formula; space group; case; theory; remark; result
Ge2 O8 Ta1 Y1; I-4m2; -; GGA-PBEsol; -; "n∞ (orientational average) 2.126; signed birefringence (nε − nω) 0.147"
N2 W1; Fd-3m; -; GGA-PBEsol; -; calculated minimum direct energy gap 0.737 eV
Ba6 S8 Zr1; Fm-3m; -; PET-OMAD-S+D3(BJ) (machine-learned potential); -; formation energy from the elements -2.1 eV/atom
TaZr3CN3; Pmm2; -; MS1; -; average volume per atom 12 Å³ per atom
Fe1 Mg1 Pt2; P4/mmm; +1% biaxial strain in the (001) plane; SevenNet-l3i5 (machine-learned potential); doubtful: it relaxed to a cell whose proportions differ from the given one's by over 8%; "elastic strain energy 2.151 meV atom⁻¹; mean in-plane normal stress in the tension-positive convention 2.255 GPa"
Ir1 Ni1 Rh1 W1; I-4m2; -; r²SCAN; without LO-TO splitting; highest Γ-point phonon frequency 232 cm^-1
ordered NbSe0.75S0.25; P-6m2; -; HSE12s+SOC; doubtful: the average over energy may be far from the value at the Fermi level itself, and can even change the other way; DOS near EF (about ±0.2 eV) 0.419 states/eV per atom
ordered Cs0.5Rb0.5H; R3m; -; r²SCAN; -; formation energy from the elements -0.2 eV/atom